DFT results

We ran DFT-r2SCAN on tetragonal RuTi2ScN (I4/mcm, tetragonal) and found that its heat of formation is -1.06 eV/atom. We ran DFT-r2SCAN on Sc2TiRh3 (Cmmm) and found that its average volume per atom is 16.0 Å³ per atom. We ran DFT-PBEsol on Ca2GeS3 (P-3m1) and found that its elastic-constant Debye temperature TD is 429.0 K. When trigonal FeInSrF6 (P3m1, trigonal) (lattice fixed to that of BaInFeF6) is calculated with DFT-HSE06, the total magnetic moment per atom is 0.56 Bohr magnetons per atom.